Simulation summary

| Crystal | Space group | Case | Functional | Remark | Result | observed |
|---|---|---|---|---|---|---|
| NaAlSiO4 | I-4 | - | r²SCAN | - | calculated band-gap energy 5.7 eV | - |
| HfTi2C2 | P3m1 | at 5 GPa | PBEsol | - | electronic density of states near the Fermi level (within about 0.2 eV) 0.359 states/eV per atom | - |
| C6H12As2O8 | P-1 | - | rVV10 | - | calculated band-gap energy 1.9 eV | - |
| Ta3Cr2 | I4/mmm | - | optB88-vdW | doubtful: it includes the strain energy of another functional's geometry | ΔH_f 0.0 eV atom⁻¹ | - |
| Cu3TeO3F3 | R3 | - | SevenNet-0 (machine-learned potential) | - | atomic volume 13 Å3/atom | - |
| xenon | Im-3m | - | HSE06+D3 | - | calculated band-gap energy 7.4 eV | Xe (fcc, Fm-3m): band gap = 9.3 eV |
| ZrRuSi | P-62m | +1.5% [11-20] uniaxial strain | WC | - | electronic density of states near the Fermi level (within about 0.2 eV) 0.482 states/eV per atom | - |
| WAlO4 | C2/m | (100)-plane biaxial strain: +3% | LDA | doubtful | direction-averaged hole mass m_h (harmonic mean) 4.818 mₑ | - |
| Ga2BPAs2 | Imm2 | (001)-plane biaxial strain: +2% | PBEsol | - | atomic volume 19 Å3/atom | - |
| Ti4VIn3 | I4/mmm | +1% [100] uniaxial strain | PET-OMAD-S (machine-learned potential) | - | atomic volume 18 Å3/atom | - |
| MgAg2GeSe4 | Ama2 | - | MS1 | doubtful: it includes the strain energy of another functional's geometry | ΔH_f -0.5 eV atom⁻¹ | - |
| Rh2RuAl4 | R3m | - | r²SCAN | - | atomic volume 14 Å3/atom | - |
| C4H12I4N2 | P-1 | P = 3 GPa | r2SCAN+rVV10 | - | direction-averaged hole mass m_h (harmonic mean) 1.187 mₑ | - |
| MgCuCl3 | R-3 | - | PBEsol | doubtful | direction-averaged hole mass m_h (harmonic mean) 4.733 mₑ | - |
| strontium hexafluorotitanate | R-3m | - | r²SCAN | - | lowest zone-centre optic mode frequency (negative when imaginary) -47.15 cm^-1 | - |
| Ru2TaVO8 | Imm2 | - | r²SCAN | - | unit cell dimension a 6.609 Å; unit-cell edge length b 6.665 Å; cell parameter along the c axis 5.746 Å; mass density 7.375 g/cm³; mean nearest-neighbor separation 1.928 Å; minimum first-shell coordination distance d_min of V 1.833 Å | - |